DFT results

## Al2(SeO3)3·6H2O in P-62c, #190
r2SCAN+rVV10 results
average Bader volume of Al: 3.2 Å3
average Bader volume of H: 1.4 Å3
average Bader volume of Se: 16.9 Å3
average Bader volume of O: 15.7 Å3